{"formula": "Ba3Te2O9", "sg": "P6_3/mmc", "xc": "r²SCAN", "net moment [μB per atom]": 0.0}